| compound | space group | functional | static ε$_r$ |
|---|---|---|---|
| Rb2MgFeH6 | P-3m1 | SG4 | 8.2 |